Simulation summary

| Formula | System | Functional | Remark | Transition level above valence band of 4H-SiC (+1/0) [eV] | Transition level below conduction band of 4H-SiC (+1/0) [eV] | Transition level above valence band of amorphous SiO2 (+1/0) [eV] | Transition level below conduction band of amorphous SiO2 (+1/0) [eV] | Transition level above valence band of 4H-SiC (0/-1) [eV] | Transition level below conduction band of 4H-SiC (0/-1) [eV] |
|---|---|---|---|---|---|---|---|---|---|
| interstitial H near the interface of nitrided SiO2 on 4H-SiC(11-20) | 3.8 Å into the 4H-SiC from interface 2, bonded to 1 C + 1 Si at charge +1, bonded to 3 Si at charge -1 | HSE06 | one site in one model; a metastable level; this method missed its lab check | 2.45 | 0.68 | 5.05 | 2.43 | 1.17 | 1.97 |